bare ruthenium(0001), full inhibitor layer of acetic acid (bound by AcOH → C2H3O2* + ½ H2), in-plane cell area 1.57 nm², areal density of 7.6 molecules/nm²; r2SCAN+rVV10; diameter of the widest opening once the most weakly held molecule is removed 2.1 Å; fraction of the surface covered by the molecules' van der Waals spheres 0.99; diameter of the widest opening 0.4 Å; mean height of the molecules' top atoms above the surface 4.6 Å
a-InGaZnO (In:Ga:Zn = 1:1:2), In atom (bonded to 5 O at 2.08 to 2.27 Å), non-defective cell, melt-quench realization 4; LAK on r2SCAN geometries (remark: such values missed their lab check, which had only other elements; a learned potential made the glass); quadrupole coupling C_Q of ¹¹⁵In -118 MHz
the gas-phase protolysis Al(CH3)3 + CH3OH → Al(CH3O)(CH3)2 + CH4; CCSD(T)//ωB97X-D3(BJ) (remark: the same calculation in ωB97M-V missed its lab check on activation energies); activation enthalpy at 298 K (from separated reactants, singlet path) -19.8 kJ/mol
MgO(100) (clean surface), surface Mg atom (bonded to H and 5 O; 0.1 Å above the adsorbate-free surface's top heavy atom; one of 3 alike) beside reacted trisilylamine (rearranged), adsorbate coverage of 0.71 per nm²; HSE06 ΔSCF on r2SCAN+rVV10 geometries (remark: its lab check passed, but had no case like this; other products may be lower); core-level Mg 2p3/2 binding-energy shift (relative to the substrate's own line) 0.45 eV
amorphous In-Ga-Zn oxide (In:Ga:Zn = 4:2:3), In atom (bonded to 5 O; 2.96 Å from the defect) at an O vacancy holding one H (charge +1; as H on metal; the missing O was bonded to 3 In; nearest metals In at 2.1 Å, In at 2.2 Å, In at 2.4 Å, In at 3.1 Å and In at 3.2 Å); r2SCAN (remark: not checked against measurements; a learned potential made the glass; without the cell's charged background, about 0.2 eV higher per unit of positive charge; with the core hole its sign may differ); initial-state In 1s binding-energy shift (relative to its element's mean in the defect-free film) -0.19 eV; initial-state In 1s binding-energy shift (relative to the same atom without the defect) 0.14 eV
gas-phase reaction Ir(C5Me5)(cod) + NH3 → Ir(NH2)(cod) + C5Me5H, cod: 1,5-cyclooctadiene; r2SCAN-D4//PBE0-D3(BJ) (remark: not checked against measurements; the saddle lies below the separated products; the functionals disagree widely; the barrier from the reactants' complex may be much higher); activation enthalpy at 298 K (one step, from separated reactants) 145.2 kJ/mol
wurtzite AlN doped with 8.33% Sc on the cation sites, (0001) thin film under +2% biaxial strain, one quasirandom Al44Sc4N48 supercell; PBEsol (remark: not checked against measurements); longitudinal sound speed along c at open circuit 9.68 km/s
a-InGaZnO (In:Ga:Zn = 10:1:1), In atom (bonded to 6 O at 2.12 to 2.44 Å), non-defective cell, melt-quench realization 2; r2SCAN (remark: such values missed their lab check, which had only other elements; a learned potential made the glass); quadrupole coupling C_Q of ¹¹⁵In 169 MHz; field-gradient asymmetry η 0.58
amorphous SiO2 with 4.1 OH per 100 Å² of surface, reaction [C4H10O3P]* + Ru(chd)(CO)3 → [C4H10O3P]Ru(chd)(CO)2* + CO (Ru(chd)(CO)3 = tricarbonyl(1,3-cyclohexadiene)ruthenium) at a full inhibitor layer of butylphosphonic acid (bound by BuPO3H2 + OH* → PC4H10O3* + H2O; 3.4 per nm²), in-plane cell area 1.45 nm², pressure of the gas 10 Pa; transition-state theory on HSE06-D3(BJ)//r2SCAN+rVV10 (remark: not checked against measurements; one patch of a glass that a learned potential made; the slab has a lower form; with estimated vibrations); Arrhenius activation energy of desorption of the gaseous product (250 °C) 0.21 eV; log10 of the rate constant of desorption of the gaseous product in s⁻¹ (250 °C) 11.5
Ge (Fd-3m) with Ga on 1.85% of the Ge sites (8.1×10²⁰ cm⁻³), periodic array of neutral dopants, at the undoped r2SCAN lattice, no spin-orbit coupling, conduction band edge taken at L; LAK on r2SCAN geometries (remark: not checked against measurements); Fermi level below the valence band edge (undoped host with as many holes in jellium) 0.357 eV
underdense amorphous InGaZnO4 of density 5.24 g/cm³, O atom (neighbours Zn at 1.81 Å (which has 3 O), Ga at 1.84 Å (4 O), In at 2.07 Å (4 O); 2.31 Å from the defect) at an O vacancy (charge +2; the missing O was bonded to 2 In and 2 Zn; nearest metals In at 2.4 Å, Zn at 2.4 Å, Zn at 2.5 Å, In at 2.7 Å and Ga at 3.4 Å); HSE06 ΔSCF on r2SCAN geometries (remark: not checked against measurements; a learned potential made the glass; without the cell's charged background, about 0.2 eV higher per unit of positive charge); core-level O 1s binding-energy shift (relative to its element's mean in the defect-free film) 0.95 eV
CH3C(CH3)O(ads) on Cu(111); r2SCAN+rVV10//rev-vdW-DF2 (remark: the same calculation in rev-vdW-DF2 missed its lab check on binding energies); harmonic free energy of adsorption at 10 Pa (200 °C) 0.56 eV; harmonic free energy of adsorption at 10 Pa (300 °C) 0.80 eV; harmonic free energy of adsorption at 10 Pa (400 °C) 1.04 eV
gas-phase reaction SiHCl3 + H2O → SiCl3(OH) + H2; r2SCAN-D4//PBE0-D3(BJ) (remark: not checked against measurements; the barrier from the reactants' complex may be much higher); activation enthalpy at 298 K (one step, from separated reactants) 124.5 kJ/mol
N-doped amorphous In-Ga-O (one N_O, In:Ga = 3:1), fourfold O site in the pristine host with Ga at 1.97 Å and In at 2.12, 2.19 and 2.32 Å, E_F = E_C, ½N2 and ½O2 as references; r2SCAN (remark: a learned potential made the glass; not checked against measurements, and a related check on crystals missed; a single hole may be bound too weakly; one site in one model); formation energy (charge 0) 4.87 eV
Si(001)-(2×1):H with one As atom at the nearest non-bonded equivalent top-layer site to the reaction site, reaction H* + H* → H2(g) (recombinative desorption) at neighbouring atoms of two dimers in one row (Si-H and Si-H), H-free As, 2.36 nm² cell; r2SCAN+rVV10 (remark: this method missed its lab check on barriers); activation barrier 2.34 eV; reverse barrier (from the adsorbed products) 0.08 eV; overall barrier (largest rise from any state to a later one, desorption included) 2.34 eV
amorphous ternary oxide containing gallium and zinc in a mole ratio of 2 to 1, O atom (neighbours Ga at 1.88 Å (which has 4 O), Ga at 1.91 Å (4 O), Ga at 1.93 Å (3 O); 2.57 Å from the defect) at an O vacancy (charge +1; the missing O was bonded to 2 Ga and 1 Zn; nearest metals Zn at 1.9 Å, Ga at 1.9 Å, Ga at 2.5 Å, Ga at 3.1 Å and Ga at 3.2 Å); r2SCAN (remark: a learned potential made the glass; this form is never the stable one in HSE06); net s spin on the atom (in its PAW sphere) 0.013 electrons; net p spin on the atom (in its PAW sphere) 0.065 electrons
adsorbed ZrCl4 on β-Si3N4(0001) with surface densities of 6.0 nm⁻² OH and 6.0 nm⁻² NH, non-dissociative adsorption, θ = 0.67 nm⁻²; RPBE-D3//r2SCAN+rVV10 (remark: not checked against measurements; the surface is metastable, as it has a lower form; a bond of the surface opens); adsorption energy (negative if bound) -1.09 eV
free pair of neutral tellurium and mercury atoms, minimum-energy electronic state among those found; scalar-relativistic r2SCAN; highest occupied orbital energy (0.4 Å apart) -4.22 eV; highest occupied orbital energy (0.45 Å apart) -3.39 eV; highest occupied orbital energy (0.5 Å apart) -3.15 eV; highest occupied orbital energy (0.6 Å apart) -3.92 eV; highest occupied orbital energy (0.7 Å apart) -2.42 eV; highest occupied orbital energy (0.8 Å apart) -2.17 eV
free-standing (111) slab of polar orthorhombic (Pca21) Hf0.5Zr0.5O2 with 5 cation layers, c-axis polarization, alternating hafnium and zirconium planes, HF uptake of 1 per 45 Å² per side; one-shot HSE06 on r2SCAN+rVV10 orbitals and geometries (remark: not checked against measurements; sensitive to the arrangement of H); change in ionisation energy from the bare film (from the bulk band edge, mean of both faces) 0.57 eV
aqueous-phase reaction of HF2⁻ with the hydrogen-terminated Si9 cluster of Si(100) that cleaves the Si(OH)-Si bond under the surface dimer, extra explicit waters: 3, etchant: 1 M, mechanism: associative; LC-ωPBE-D3(BJ)/SMD//B3LYP-D4 (remark: this method missed its lab check); Gibbs energy barrier at 25 °C (largest rise from the reactants or any minimum reached first) 81.5 kJ/mol; log10 of the Eyring rate per bond in s⁻¹ (25 °C, 1 mol/L of etchant) -1.5
monoclinic P21/c ZrO2 with 3.12% Sn substitution on the cation sublattice and 3.12% uncompensated vacancies on the O sublattice, fully relaxed, single Zr31SnO62 SQS; r2SCAN+rVV10 (remark: not checked against measurements); shortest edge of the pseudocubic cell 5.133 Å; middle edge of the pseudocubic cell 5.204 Å; longest edge of the pseudocubic cell 5.326 Å
scandium trialuminide (Pm-3m), free-standing (100) slab, 0.61 nm thick,, thickness 3 atomic layers, two Al-terminated surfaces, plus an ordered top-side N adlayer, areal density 6 at./nm²; PBEsol on rescaled r2SCAN geometries (remark: not checked against measurements); adsorption energy per N atom (against ½ N2, negative if bound, without zero-point energy) -1.21 eV
TiCl4 adsorbed on single-layer WSe2 without a substrate, non-dissociative adsorption, θ = 0.66 nm⁻²; r2SCAN+rVV10 (remark: not checked against measurements); adsorption energy (negative if bound) -0.42 eV
the aqueous cleavage of the Ge-O bond of Ge(OH)3-OSi(OH)3 (a cluster model of SiGe's oxide) by acid hydrolysis with H3O⁺, 3 further explicit waters, etchant at 1 mol/L, associative path; ωB97M-V/SMD//B3LYP-D4 (remark: this method missed its lab check; probably too high, as the hydronium must stay beside the bond); electronic energy of the product complex relative to the separated reactants -44.8 kJ/mol
reaction Co(CO)3(NO)(g) + 6 SiH2Cl2(g) → CoSi2(s) + 4 SiHCl3(g) + 3 CO(g) + 4 H2(g) + NO(g); rev-vdW-DF2 (remark: this method missed its lab check, putting depositions too far uphill); electronic reaction energy 1.94 eV; reaction free energy with each gas at 1 bar (200 °C) -1.07 eV; reaction free energy with each gas at 1 bar (300 °C) -1.62 eV; reaction free energy with each gas at 1 bar (400 °C) -2.17 eV
a 5-atom Ta cluster on bare GaN(10-10), lowest form found, unreacted with the surface; r2SCAN+rVV10 (remark: this method missed its lab check; a larger cell may hold a lower, longer shape; rests on an intact structure that is metastable against reacting with the surface); binding energy per atom against isolated adatoms (positive if bound) 0.39 eV; energy to detach one atom as an isolated adatom 0.46 eV; energy per atom relative to the bulk metal 1.80 eV; binding energy per atom against free atoms (positive if bound) 6.51 eV; energy to split into adsorbed clusters of 3 and 2 atoms 2.25 eV
single F atom inserted into amorphous Ti35Si22N43, not ZPE-corrected, mean across cells; r2SCAN (remark: not checked against measurements; the glass itself settled at a site, which makes this unsure; for H in metallic glasses such barriers are mostly above the measured ones; a learned potential made the glass); activation energy of diffusion 2.54 eV
gaseous GaMe2(NCO); PBE0-D3(BJ); dipole moment 3.91 D; HOMO energy -7.77 eV; theoretical HOMO-LUMO gap 6.75 eV; zero-point energy 223.0 kJ/mol; standard entropy at 298 K 397 J/(mol K); harmonic wavenumber of the strongest infrared band 2346 cm-1
gaseous ZrF(OH), name: fluoro(hydroxo)zirconium; ωB97X-D3(BJ) (remark: a ground state's spin is unsure); Zr-F distance 1.936 Å; Zr-O distance 1.932 Å; F-Zr-O angle 141 degrees
CuAu-I AlGaAs2, Ag_Al center, ordered alloy; DD-RSH-CAM (remark: this charge state isn't settled); distance from the Ag atom to its nearest neighbour, As (charge +1) 2.57 Å; displacement of the Ag atom from the lattice site (charge +1) 0.03 Å; distance from the Ag atom to its nearest neighbour, As (charge 0) 2.52 Å; displacement of the Ag atom from the lattice site (charge 0) 0.06 Å; distance from the Ag atom to its nearest neighbour, As (charge -1) 2.53 Å; displacement of the Ag atom from the lattice site (charge -1) 0.01 Å
aqueous [Mn(C2H6O7P2)(H2O)4], octahedral, sextet, ligand bound by 2 phosphoryl O, protonated at alcohol O and phosphoryl O ×2; ligand, in any protonation state: 1-hydroxyethane-1,1-diphosphonate; ωB97M-V/SMD//B3LYP-D4 with 12 explicit outer waters; total intrinsic atomic orbital charge on the outer waters 0.17 e
gas-phase reaction BCl3(NH3) → BCl3 + NH3; r2SCAN-D4//PBE0-D3(BJ) (remark: this method missed its lab check); bond dissociation enthalpy at 298 K 97.6 kJ/mol